Task: estimate the r2SCAN result for Ag₃PdY₄ (Im3̄m).
Answer: share of sunlight that a flat surface absorbs 38 %, plasmonic quality −ε1/ε2 at 633 nm 0.31, reflectance at 633 nm 45 %, transmittance of daylight through a film 10 nm thick 50 %, contrast of the reflectance between polarisations at 633 nm 0 points and ratio of the second-greatest to the greatest of the three principal plasma energies 1

Task: estimate the r2SCAN result for ScHf3Ni2 (Fmm2).
Answer: share of sunlight that a flat surface absorbs 37 %, plasmonic quality −ε1/ε2 at 633 nm 0.30, reflectance at 633 nm 61 %, transmittance of daylight through a film 10 nm thick 24 %, contrast of the reflectance between polarisations at 633 nm 7 points and mean ε2 of the transitions between bands from 800 to 2500 nm 49.2

Task: estimate the r2SCAN result for AgMg₂Ca (Cmcm).
Answer: share of sunlight that a flat surface absorbs 23 %, plasmonic quality −ε1/ε2 at 350 nm 2.05, reflectance at 350 nm 71 %, transmittance of daylight through a film 10 nm thick 30 %, contrast of the reflectance between polarisations at 350 nm 7 points and ratio of the second-greatest to the greatest of the three principal plasma energies 1

Q: What does r2SCAN+rVV10 give for NiZnTe (F4̄3m)?
A: The share of sunlight that a flat surface absorbs is 53 %, the plasmonic quality −ε1/ε2 at 633 nm is 0.00, the reflectance at 633 nm is 45 %, the transmittance of daylight through a film 10 nm thick is 23 % and the contrast of the reflectance between polarisations at 633 nm is 0 points.

Task: estimate the r2SCAN result for CoScP (Pnma).
Answer: share of sunlight that a flat surface absorbs 50 %, plasmonic quality −ε1/ε2 at 633 nm 0.00, reflectance at 633 nm 51 %, transmittance of daylight through a film 10 nm thick 21 %, contrast of the reflectance between polarisations at 633 nm 4 points and ratio of the second-greatest to the greatest of the three principal plasma energies 0.94

Task: estimate the r2SCAN result for Ga₃SrGe (I4mm).
Answer: share of sunlight that a flat surface absorbs 37 %, plasmonic quality −ε1/ε2 at 250 nm 1.07, reflectance at 250 nm 65 % and transmittance of daylight through a film 10 nm thick 17 %

Q: What does r2SCAN give for InCdMgLi (R3̄m)?
A: The share of sunlight that a flat surface absorbs is 22 %, the plasmonic quality −ε1/ε2 at 250 nm is 3.87, the reflectance at 250 nm is 83 %, the transmittance of daylight through a film 10 nm thick is 13 %, the contrast of the reflectance between polarisations at 250 nm is 7 points and the ratio of the second-greatest to the greatest of the three principal plasma energies is 0.75.

Q: What does r2SCAN+rVV10 give for PtBi2 (Fm-3m)?
A: The share of sunlight that a flat surface absorbs is 35 % and the mean absorption of a small sphere in water from 400 to 700 nm is 15.4 μm² per μm³.

Task: estimate the r2SCAN result for CaPt2Zn2 (I4/mmm).
Answer: share of sunlight that a flat surface absorbs 40 %, plasmonic quality −ε1/ε2 at 633 nm 0.00, reflectance at 633 nm 51 % and transmittance of daylight through a film 10 nm thick 23 %

Task: estimate the r2SCAN+rVV10 result for Pb₂BaSb (P4/mmm).
Answer: share of sunlight that a flat surface absorbs 26 %, plasmonic quality −ε1/ε2 at 532 nm 1.05, reflectance at 532 nm 72 %, transmittance of daylight through a film 10 nm thick 23 % and contrast of the reflectance between polarisations at 532 nm 3 points

Task: estimate the r2SCAN result for Rh₂HfMg (Fm3̄m).
Answer: share of sunlight that a flat surface absorbs 41 %, plasmonic quality −ε1/ε2 at 633 nm 0.79, reflectance at 633 nm 61 %, transmittance of daylight through a film 10 nm thick 48 %, contrast of the reflectance between polarisations at 633 nm 0 points and ratio of the second-greatest to the greatest of the three principal plasma energies 1

Task: estimate the r2SCAN result for OsO₂Cl (Cmcm).
Answer: share of sunlight that a flat surface absorbs 45 % and transmittance of daylight through a film 20 nm thick 50 %

Q: What does r2SCAN give for NiAs-type TiS?
A: The share of sunlight that a flat surface absorbs is 41 %, the plasmonic quality −ε1/ε2 at 633 nm is 0.22, the reflectance at 633 nm is 56 %, the transmittance of daylight through a film 10 nm thick is 28 %, the contrast of the reflectance between polarisations at 633 nm is 6 points and the mean ε2 of the transitions between bands from 800 to 2500 nm is 40.0.

Task: estimate the r2SCAN result for SrGe₃ (Pm3̄m).
Answer: share of sunlight that a flat surface absorbs 18 %, plasmonic quality −ε1/ε2 at 532 nm 1.81, reflectance at 532 nm 84 %, transmittance of daylight through a film 10 nm thick 14 % and contrast of the reflectance between polarisations at 532 nm 0 points

Q: What does r2SCAN+rVV10 give for ZnBaH (P4/nmm)?
A: The share of sunlight that a flat surface absorbs is 46 %, the plasmonic quality −ε1/ε2 at 633 nm is 0.57 and the reflectance at 633 nm is 54 %.

Q: What does r2SCAN give for SrGaC3 (P6/mmm)?
A: The share of sunlight that a flat surface absorbs is 55 %, the plasmonic quality −ε1/ε2 at 532 nm is 0.00, the reflectance at 532 nm is 37 %, the transmittance of daylight through a film 10 nm thick is 38 % and the contrast of the reflectance between polarisations at 532 nm is 23 points.